DFT results

crystal; symmetry; functional; average volume per atom [Å³/atom]
Ti2Fe2CoIrIn2; P-4m2; r2SCAN; 14